Calculated properties

CH<sub>3</sub>I* on Co(0001) by detailed balance with unit sticking on RPBE//rev-vdW-DF2 (remark: the same calculation in rev-vdW-DF2 missed its lab check on binding energies) => log10 of the desorption rate constant in s⁻¹ (200 °C) 13.8, log10 of the desorption rate constant in s⁻¹ (300 °C) 13.9, log10 of the desorption rate constant in s⁻¹ (400 °C) 14.0
gas-phase DI channel e⁻ + SnF<sub>2</sub>Cl<sub>2</sub> → 2e⁻ + SnFCl<sub>2</sub>⁺ + F by B2GP-PLYP-D3(BJ)//ωB97X-D3(BJ) (remark: not checked against measurements) => thermochemical threshold energy at 0 K 13.60 eV
NO on α-cristobalite SiO<sub>2</sub>(101) with 4.9 single silanols per nm², intact molecule, surface coverage 0.61 nm^-2 by r2SCAN+rVV10 => net Bader charge on the adsorbate 0.01 e, vacuum level shift on adsorption -0.10 eV, magnitude of the adsorbate's Hirshfeld spin moment 0.97 μB
free-standing HfO<sub>2</sub> slab (parent phase: polar orthorhombic Pca21, orientation: (001), cation layers: 6), polar axis c, with 1 × (O²⁻ added on the positive face and O²⁻ taken off on the negative face) per 26 Å² cell, faces named by its polarization as cut by PBEsol on r2SCAN+rVV10 geometries (remark: not checked against measurements; the film left that phase as it relaxed, and what it became depends on the search; rough, as the bare film leaves this phase) => energy change from the bare film (per pair of charges put on the faces, negative if favorable) 0.000 eV
amorphous InGaZnO4 of low density (4.75 g/cm³), O atom (bonded to 2 In, 1 Ga and 1 Zn; 3.42 Å from the defect) at an O vacancy (charge +2; the missing O was bonded to 1 In, 1 Ga and 1 Zn; nearest metals Zn at 1.7 Å, In at 2.3 Å, Ga at 2.3 Å, Ga at 3.3 Å and Zn at 3.5 Å) by r2SCAN meta-GGA (remark: not checked against measurements; a learned potential made the glass; without the cell's charged background, about 0.2 eV higher per unit of positive charge; with the core hole its sign may differ) => initial-state O 1s binding-energy shift (relative to its element's mean in the defect-free film) 1.01 eV, initial-state O 1s binding-energy shift (relative to the same atom without the defect) 0.16 eV
the reaction CH* → C* + H* on Ru(0001) by RPBE//rev-vdW-DF2 (remark: not checked against measurements) => reaction energy (each species adsorbed separately) 0.12 eV
gas-phase dissociation Nb(OEt)2 → Nb(OEt) + OEt by r2SCAN-D4//ωB97X-D3(BJ) (remark: not checked against measurements; a structure keeps a stray imaginary mode) => bond dissociation energy at 0 K 4.91 eV
sulfur impurity at a Σ13 (510)/[001] symmetric tilt grain boundary in face-centered cubic copper, 1.02 solutes per nm² of boundary by r2SCAN meta-GGA (remark: this method missed its lab check) => segregation energy from its most stable site in bulk Cu (negative if bound) (most stable site) -1.09 eV
clean (110) surface of tungsten, bis(tert-butylimido)bis(dimethylamido)molybdenum adsorbed on a full inhibitor layer of butanethiol (bound by BuSH → C4H9* + S* + ½ H2; 2.7 per nm²), less one molecule per cell,, A = 1.48 nm², P = 10 Pa by transition-state theory on optB88-vdW//r2SCAN+rVV10 (remark: not checked against measurements; with estimated vibrations) => log10 of the equilibrium fractional coverage by the intact molecule, ignoring reactions (250 °C) -4.3
gaseous SeO2Cl, name: chlorodioxoselenium by binary-encounter-Bethe (BEB) theory on Hartree-Fock orbitals with an ωB97M-V threshold (remark: not checked against measurements; its ionization threshold is unsure) => peak total electron-impact ionization cross section 8.19 Å², electron energy at the peak of the ionization cross section 86 eV
3R-MoS2 (R3m), Mg on Mo's site, in the growth that favours it most, with chemical potentials relative to the elements of -3.38 eV for Mg and -2.94 eV for Mo by r2SCAN+rVV10 with HSE06 band edges (remark: not converged with the cell's size; not checked against measurements) => formation energy with Fermi level at valence band top (charge +1) 4.15 eV
PtSi (Pnma), free-standing (010) nanofilm (thickness 0.54 nm), at 300 K, for charge transport in the [100] direction in a slab of 3 atomic planes by r2SCAN meta-GGA (remark: not checked against measurements) => ballistic conductance per width 3.70 G₀/nm, ballistic conductance per cross-sectional area 0.528 ×10¹⁵ S/m², ratio to the bulk's ballistic conductance per area 1.16, ratio to the bulk's conductivity (at the same constant relaxation time) 0.765
an O vacancy near the interface of nitrided SiO2 on the polar faces of 4H-SiC, 3.9 Å into the amorphous SiO2 from interface 1, the Si face, (0001), of 4H-SiC against nitrided SiO2, at a site bonded to 2 Si by HISS (remark: one site in one model; not converged with the cell's size; the same calculation in HSE06 missed its lab check) => transition level above valence band of 4H-SiC (+2/0) 0.86 eV
β-Si<sub>3</sub>N<sub>4</sub>(0001) (NH<sub>2</sub>: 6.0 nm⁻², NH: 6.0 nm⁻²), band of the Si-N stretch of NH2 bonded to Hf and Si (mixed with the motion of the slab's own bonds; 4 modes per cell) at the reacting site after the step N-H* + Hf(OMe)4 → N-Hf(OMe)3* + MeOH, simulation cell of 1.5 nm² by DFT (PBEsol) (remark: not checked against measurements; the product may have lower forms; rough, from few k-points) => infrared intensity (per cell, summed over both in-plane directions) 510 km/mol
a free-standing (100) film of 8 cation layers cut from tetragonal (P42/nmc) ZrO2, indexed on a 3.6 × 3.6 × 5.2 Å cell, with 2 × (O replaced by 2 F) on each face per 37 Å² cell by r2SCAN+rVV10 (remark: not checked against measurements) => mean bond length of F bound to 1 cation (at the surface) 1.89 Å, mean Bader charge of F bound to 1 cation (at the surface) -0.66 e, mean bond length of F bound to 3 cations (at the surface) 2.31 Å, mean Bader charge of F bound to 3 cations (at the surface) -0.79 e, mean bond length of O bound to 3 cations (at the surface) 2.10 Å, mean Bader charge of O bound to 3 cations (at the surface) -1.29 e
NiSi (Pnma), nitrogen trapped by the nickel vacancy, N adjacent to 3 Si and 1 Ni, including the cost of creating the Ni vacancy, relative to gas-phase N<sub>2</sub> and pure nickel by r2SCAN meta-GGA (remark: not checked against measurements) => solution energy (without zero-point energy) 1.97 eV, solution energy (with zero-point energy) 2.01 eV